formula, space group, case, theory, remark, result
ordered PbSnI₃.₅Br₀.₅, -, "atomically thin sheet, both in-plane lattice constants changed by +1%", HSE, doubtful, ionization potential 6.72 eV
VPS4, -, sheet, DFT-LDA, -, density of states within about 0.2 eV of the Fermi level 0.410 states/eV per atom
Hg₂Mg₄Se₃Te₃, P3m1, -, GGA-PBEsol, -, lowest optical phonon at the zone centre (negative if imaginary) 17.89 cm⁻¹
Cr4AlSnC2, P-6m2, -, GGA-PBEsol, -, formation energy -0.09 eV/atom
RuCo2NiSi8, C2/m, at 6 GPa, GFN1-xTB (tight binding), -, volume 14.0 Å³/atom
niobium manganese silicide (NbMnSi), P-62m, -, WC, -, formation energy -0.61 eV/atom
ordered W₀.₅Mo₀.₅Al₅, P312, -, EAM (force field), -, elastic constant C44 14.67 GPa
gallium aluminum nitride (GaAl₂N₃), Cm, "Cm ordered phase, 39% dissimilar pairs", MACE-MPA-0 (machine-learned potential), -, volume 11.0 Å³/atom
GeSiC, Imm2, +2% (001) biaxial strain, RPBE, -, calculated band gap 0.00 eV
hafnium tantalum selenide (Hf₂TaSe₆), P-3m1, -, rev-vdW-DF2, -, volume 23.7 Å³/atom
ordered PbS₀.₁₂₅Se₀.₈₇₅, Pmmm, -, rev-vdW-DF2, doubtful, hole mass (harmonic mean over directions) 0.116 m_e
MgCdPI, P3m1, -1% (0001) biaxial strain, PBE+D3(BJ), -, lattice constant a 4.302 Å; lattice constant c 7.502 Å; density 4.068 g/cm³; mean distance to the nearest neighbour 2.550 Å; shortest distance from P to its first shell of neighbours 2.405 Å; longest distance from P to its first shell of neighbours 2.486 Å
ordered W₀.₅Mo₀.₅SeTe, P2₁/m, -0.8% (001) biaxial strain, PBE+D3(BJ), -, "density of states within about 0.4 eV of the Fermi level 0.305 states/eV per atom; energy relative to the unstrained cell 1.584 meV/atom; mean in-plane stress, positive in tension -1.383 GPa"
half-Heusler TiPtGe, F-43m, -, DFT-LDA, -, static dielectric constant 23.7
pyrolusite (MnO₂), -, -, PW91, not the ground state, magnetic moment 0.99 μB/atom
ScMg₃ intermetallic, Pm-3m, at the lattice parameters of ScIn₃, AM05, doubtful, mean Fermi velocity 4.338 10⁵ m/s